{"compound": "LiAl2", "space_group": "I4/mmm", "method": "PBEsol", "net moment [μB per atom]": 0.0}
{"compound": "Ba3V2O8", "space_group": "#166", "method": "r2SCAN", "net moment [μB per atom]": 0.0}
{"compound": "PdGa2Br8", "space_group": "C2/m", "method": "r2SCAN+rVV10", "net moment [μB per atom]": 0.0}
{"compound": "Ti2NiB2H", "space_group": "Cmmm", "method": "PBE", "net moment [μB per atom]": 0.0}
{"compound": "BaTaNbO6", "space_group": "#7", "method": "r2SCANh", "net moment [μB per atom]": 0.0}
{"compound": "Ca2Sn2GeTe5", "space_group": "#166", "method": "r2SCAN", "net moment [μB per atom]": 0.0}
{"compound": "Hf2NbHS6", "space_group": "#194", "method": "r2SCAN+D4", "net moment [μB per atom]": 0.0}
{"compound": "KHCO2", "space_group": "#44", "method": "r2SCAN", "net moment [μB per atom]": 0.0}